When the reaction SiN(CH3)2* → N(CH3)2* + Si* on Si/Ti-terminated C54-TiSi2(131) (axes a < b < c) is calculated with rev-vdW-DF2 (remark: this method missed its lab check), the forward activation barrier from the adsorbed reactant is 0.33 eV.

When the reaction HCN* → CN* + H* on Mo/N-terminated β-Mo2N(001) is calculated with r²SCAN+rVV10//rev-vdW-DF2 (remark: the same calculation in rev-vdW-DF2 missed its lab check), the forward activation barrier from the adsorbed reactant is 0.23 eV and the transition-state energy relative to the gas-phase reactant is -2.32 eV.

We ran RPBE//rev-vdW-DF2 on the reaction Mo(CH2CCH2)Cp(CO)2* → MoCp(CO)2* + CH2CCH2* on Mo(111) and found that its forward activation barrier from the adsorbed reactant is 0.62 eV.

When SiICH2CHCH2* -> SiCH2CHCH2* + I* on IrSi(011) with Si termination, in the b < a < c setting is calculated with RPBE//rev-vdW-DF2, the forward activation barrier from the adsorbed reactant is 0.45 eV.

We ran rev-vdW-DF2 on the reaction AlH(Cp)* → Al(Cp)* + H* on Al-terminated θ-CuAl2(001) (remark: this method missed its lab check) and found that its forward activation barrier from the adsorbed reactant is 0.28 eV.

We ran rev-vdW-DF2 on Al(Me-amd)(C2H5)2(ads) → Al(C2H5)2(ads) + Me-amd(ads) on RhAl(110) (Al/Rh-terminated) (Me-amd: N,N'-dimethylacetamidinate) (remark: this method missed its lab check; only an estimate, as no saddle converged) and found that its forward activation barrier from the adsorbed reactant is 0.15 eV and its transition-state energy relative to the gas-phase reactant is -1.63 eV.

We ran optB88-vdW//rev-vdW-DF2 on the reaction CH3C(CH2)O* → CH3C(CH)O* + H* on N/Ti-terminated TiN(100) (remark: the same calculation in rev-vdW-DF2 missed its lab check) and found that its forward activation barrier from the adsorbed reactant is 1.40 eV.

When CO loss from Ru(CO)2* to give Ru(CO)* and CO* on Ru(0001) with a pre-existing adlayer of 7.9 CO per nm² (cell cross-section 1.02 nm^2) is calculated with rev-vdW-DF2 (remark: this method missed its lab check on clean surfaces' barriers; an adsorbed state may be short-lived; the barrier may be too high, as the path starts above the reactants' lowest state), the forward activation barrier from the adsorbed reactant is 0.86 eV and the reverse reaction barrier with respect to separately adsorbed products is 0.81 eV.